Crystal	Theory	Remark	0 K thermochemical limit for the reaction [eV]
the gas-phase dissociative electron attachment e⁻ + TeH(NHMe) → Te(NHMe)⁻ + H	CCSD(T)//ωB97X-D3(BJ)	not checked against measurements	0.96
Si(CF<sub>3</sub>)<sub>2</sub>⁻ + CF<sub>3</sub> channel of dissociative attachment to Si(CF<sub>3</sub>)<sub>3</sub> in the gas phase	B2GP-PLYP-D3(BJ)//ωB97X-D3(BJ)	not checked against measurements	-0.10